Sr6SnGeNF (F-43m, No. 216) was studied in HSE, where its average volume per atom equals 27.7 Å³/atom.